Calculated properties

Ru(EtCp)2 adsorbed on α-cristobalite SiO2(101) with 2.4 OSiMe3 and 2.4 OH per nm², coverage 0.61 per nm², intact by r²SCAN+rVV10 (remark: one of several forms of this termination) -> energy cost of deforming the surface to its adsorbed geometry 0.09 eV, energy cost of distorting the adsorbate from its free geometry to its adsorbed geometry 0.06 eV, interaction energy (E_int) of the distorted fragments, adsorbate and surface -0.79 eV, nonlocal dispersion component of E_ads -0.52 eV
CH₄ adsorbed on Cl-terminated Si(100)-(2×1) with one Cl per dimer atom, coverage 0.85 per nm², intact by r²SCAN+rVV10 -> energy cost of deforming the surface to its adsorbed geometry 0.00 eV, energy cost of distorting the adsorbate from its free geometry to its adsorbed geometry 0.00 eV, interaction energy (E_int) of the distorted fragments, adsorbate and surface -0.11 eV, nonlocal dispersion component of E_ads -0.07 eV, adsorption ΔZPE 0.02 eV, highest-frequency harmonic mode of the adsorbate 3151 cm^-1
O₃ adsorbed on hydroxylated bixbyite Y₂O₃(111) with 3.1 × 10¹⁴ bridging OH per cm², coverage 0.52 per nm², intact by r²SCAN+rVV10 (remark: the gap nearly closes, so it's sensitive to the cell and method) -> energy cost of deforming the surface to its adsorbed geometry 0.92 eV, energy cost of distorting the adsorbate from its free geometry to its adsorbed geometry 0.42 eV, interaction energy (E_int) of the distorted fragments, adsorbate and surface -2.86 eV, nonlocal dispersion component of E_ads -0.20 eV, adsorption ΔZPE 0.02 eV, highest-frequency harmonic mode of the adsorbate 1112 cm^-1
NO adsorbed on bare monoclinic ZrO2(-111), coverage 0.75 per nm², intact by r²SCAN+rVV10 -> energy cost of deforming the surface to its adsorbed geometry 0.03 eV, energy cost of distorting the adsorbate from its free geometry to its adsorbed geometry 0.00 eV, interaction energy (E_int) of the distorted fragments, adsorbate and surface -0.57 eV, nonlocal dispersion component of E_ads -0.14 eV, adsorption ΔZPE 0.04 eV, highest-frequency harmonic mode of the adsorbate 1947 cm^-1
HO₂(ads) on clean Cu(111), coverage 1.14 per nm², intact by r²SCAN+rVV10 (remark: at best metastable, as a reacted form is lower in r2SCAN+rVV10) -> energy cost of deforming the surface to its adsorbed geometry 0.12 eV, energy cost of distorting the adsorbate from its free geometry to its adsorbed geometry 0.55 eV, interaction energy (E_int) of the distorted fragments, adsorbate and surface -2.60 eV, nonlocal dispersion component of E_ads -0.20 eV, adsorption ΔZPE 0.06 eV, highest-frequency harmonic mode of the adsorbate 3690 cm^-1
W(CO)6 adsorbed on Si0.5Ge0.5(100), with OH on each dimer's Si and H on its Ge, on alternate sides of the row, coverage 0.82 per nm², intact by r²SCAN+rVV10 (remark: one random arrangement of the alloy) -> energy cost of deforming the surface to its adsorbed geometry 0.04 eV, energy cost of distorting the adsorbate from its free geometry to its adsorbed geometry 0.01 eV, interaction energy (E_int) of the distorted fragments, adsorbate and surface -0.68 eV, nonlocal dispersion component of E_ads -0.41 eV
SiH₂Cl₂ adsorbed on H-terminated Ge(100)-(2×1) with one H per dimer atom, coverage 0.78 per nm², intact by r²SCAN+rVV10 -> energy cost of deforming the surface to its adsorbed geometry 0.02 eV, energy cost of distorting the adsorbate from its free geometry to its adsorbed geometry 0.01 eV, interaction energy (E_int) of the distorted fragments, adsorbate and surface -0.34 eV, nonlocal dispersion component of E_ads -0.27 eV, adsorption ΔZPE 0.01 eV, highest-frequency harmonic mode of the adsorbate 2277 cm^-1
O2 adsorbed on aminated monoclinic HfO2(001), with 3.8 bridging NH2 and 3.8 bridging OH per nm², coverage 0.95 per nm², intact by r²SCAN+rVV10 (remark: the surface is metastable, as it has a lower form) -> energy cost of deforming the surface to its adsorbed geometry 0.00 eV, energy cost of distorting the adsorbate from its free geometry to its adsorbed geometry 0.00 eV, interaction energy (E_int) of the distorted fragments, adsorbate and surface -0.21 eV, nonlocal dispersion component of E_ads -0.13 eV, adsorption ΔZPE 0.02 eV, highest-frequency harmonic mode of the adsorbate 1610 cm^-1
Pt(MeCp)Me3 adsorbed on amorphous Al2O3 with 7.2 OH per nm², coverage 0.90 per nm², intact by r²SCAN+rVV10 (remark: one small patch, and a learned potential made the glass; the surface is metastable, as it has a lower form) -> energy cost of deforming the surface to its adsorbed geometry 0.02 eV, energy cost of distorting the adsorbate from its free geometry to its adsorbed geometry 0.02 eV, interaction energy (E_int) of the distorted fragments, adsorbate and surface -0.97 eV, nonlocal dispersion component of E_ads -0.53 eV
Ta(NMe2)5 adsorbed on bare cubic TaN(100), distorted, coverage 0.65 per nm², intact by r²SCAN+rVV10 (remark: partly dissociated, with a bond stretched by over 18%; the thin slab distorts; the surface is metastable, as it has a lower form) -> energy cost of deforming the surface to its adsorbed geometry 0.89 eV, energy cost of distorting the adsorbate from its free geometry to its adsorbed geometry 3.83 eV, interaction energy (E_int) of the distorted fragments, adsorbate and surface -7.66 eV, nonlocal dispersion component of E_ads -1.44 eV
EtCOOH adsorbed on β-Si3N4(0001) with 6.0 F and 6.0 NH per nm², coverage 0.67 per nm², intact by r²SCAN+rVV10 -> energy cost of deforming the surface to its adsorbed geometry 0.08 eV, energy cost of distorting the adsorbate from its free geometry to its adsorbed geometry 0.02 eV, interaction energy (E_int) of the distorted fragments, adsorbate and surface -0.86 eV, nonlocal dispersion component of E_ads -0.28 eV
GeCl₄ adsorbed on a bare anatase TiO₂(101) slab, coverage 0.86 per nm², intact by r²SCAN+rVV10 (remark: at best metastable, as a reacted form is lower in r2SCAN+rVV10) -> energy cost of deforming the surface to its adsorbed geometry 0.03 eV, energy cost of distorting the adsorbate from its free geometry to its adsorbed geometry 0.02 eV, interaction energy (E_int) of the distorted fragments, adsorbate and surface -0.76 eV, nonlocal dispersion component of E_ads -0.39 eV, adsorption ΔZPE 0.02 eV, highest-frequency harmonic mode of the adsorbate 463 cm^-1